Calculated properties

When CeY2PuO8 in Pmmm is calculated with r2SCAN meta-GGA, the electron mass (along a) is 4.6 m_e and the electron mass (along c) is 5.9 m_e.

When C10H14O2 in P21, no. 4 is calculated with HSE06 hybrid DFT, the theoretical band gap is 4.89 eV.

When Ba2CaIr in Immm, no. 71 is calculated with r²SCAN+rVV10, the energy of formation is -0.20 eV per atom.

When Cs3Hg2CdCl9 in P-3m1, no. 164 is calculated with HSE06 hybrid DFT, the theoretical band gap is 1.27 eV.

We ran r2SCAN meta-GGA on ordered CuAlSe0.5S1.5 in C2, no. 5 and found that its bulk modulus is 84 GPa.

We ran r2SCAN meta-GGA on CePuIr2P2 in P-3m1, no. 164 and found that its volume is 19.1 Å³ per atom.

When VRu5Ga4 in P4/mmm, no. 123 is calculated with r2SCAN meta-GGA, the absorption of a small sphere in water (400 to 700 nm) is 11 μm²/μm³ and the absorption of a small sphere in water (700 to 1350 nm) is 6.3 μm²/μm³.

When YPd9Bi2 in P4/mmm, no. 123 is calculated with r2SCAN meta-GGA, the bulk modulus is 140 GPa.

We ran r2SCAN meta-GGA on Ti2VMo5 in I4/mmm, no. 139 and found that its interband ε2 (0.5 eV) is 84, its interband ε2 (0.75 eV) is 41, its interband ε2 (1 eV) is 30, its interband ε2 (1.25 eV) is 27, its interband ε2 (1.5 eV) is 26 and its interband ε2 (2 eV) is 27.

We ran r²SCAN+rVV10 on Hg2Br3F in C2/m, no. 12 and found that its mean electron mass is 0.42 electron masses.

When the 119Sn Mössbauer parameters of ordered SnSe0.75S0.25 in P2/c, no. 13 is calculated with r²SCAN+rVV10, the mean isomer shift against CaSnO3 or SnO2 is 3.69 mm/s.

When ordered Cs0.5Na0.5NO3 in C2/c, no. 15 is calculated with HSE06 hybrid DFT, the theoretical least direct gap is 5.38 eV and the theoretical band gap with spin-orbit coupling is 5.38 eV.